amorphous SiO2 with 4.1 F per nm², etch step (*O)SiF3 + H2O(g) → *OH + SiF3(OH)(g) (H2O breaking the last Si-O back bond; once the site has reacted with 1 HF), at the Si that starts bonded to F at 1.56, F at 1.57, F at 1.57 and O at 1.61 Å, whose 1.61 Å bond breaks, 1.45 nm² cell by r2SCAN+rVV10 (remark: one edge is a state of the slab's back; one patch of a glass that a learned potential made; one site of one small amorphous model; the surface is metastable, as it has a lower form) -> energy of the highest occupied state of the initial slab, referenced to vacuum -8.87 eV, energy of the lowest unoccupied state of the initial slab, referenced to vacuum -2.41 eV, highest occupied eigenvalue of the reacted slab, referenced to the vacuum level, with no gas-phase products present -8.37 eV
HBr-adsorbed Si(100) (θ = 0.8 HBr/nm², clean starting surface: p(2×2), buckled dimers), 1.18 nm² cell by r2SCAN+rVV10 (remark: this method missed its lab check on level shifts) -> valence band maximum of the slab relative to vacuum -5.43 eV, conduction band edge position of the slab vs. vacuum -4.87 eV